Compound & Symmetry & System & Method & Calculated lowest direct band-gap energy E$_{dir}$ [eV] \\
\hline
SrCaNCl & R3m & (11-20) surface, 11.2 Å film & DFT (PBEsol) & 1.204 \\